Simulation summary

Eu2Hf2O7 (Fd-3m) by DFT-r2SCAN => bulk modulus 170 GPa
tetragonal intermetallic YPd2Sn2 (P4/nmm, No. 129) by DFT-r2SCAN => bulk modulus 104 GPa
triclinic C13H23N3O3 (P1, No. 1) by r2SCAN+rVV10 => bulk modulus 13 GPa
Ba3Au2Ge4 (C2/m) by DFT-r2SCAN => bulk modulus 52 GPa
Y2MgAl2 (Cmmm) by DFT-r2SCAN => bulk modulus 58 GPa
trigonal BaMoSbO6 (P312, No. 149) by r2SCAN+U => bulk modulus 91 GPa
Sr2Pd3Ga4Al (P-4m2) by DFT-r2SCAN => bulk modulus 80 GPa
triclinic silver gold indium oxide Ag3AuIn3O8 (P-1, No. 2) by DFT-r2SCAN => bulk modulus 96 GPa
trigonal calcium nickel copper phosphide Ca3Ni2Cu2P4 (P-3m1, No. 164) by DFT-r2SCAN => bulk modulus 90 GPa
Nb4GaGeC2 (P-6m2) by DFT-r2SCAN => bulk modulus 195 GPa
Cd3ZnTe4 (I-42m) by r2SCAN+rVV10 => bulk modulus 45 GPa
monoclinic intermetallic La8Ag2Sn (C2/m, No. 12) by DFT-r2SCAN => bulk modulus 38 GPa
hexagonal intermetallic Ca4Al5 (P63/mmc, No. 194) by DFT-r2SCAN => bulk modulus 44 GPa
rhombohedral intermetallic Y3Fe7Co2 (R-3m, No. 166) by DFT-r2SCAN => bulk modulus 112 GPa
C22H24O16Pr2 (P-1) by r2SCAN+rVV10 => bulk modulus 21 GPa
orthorhombic Cu2SF (Imma, No. 74) by DFT-r2SCAN => bulk modulus 52 GPa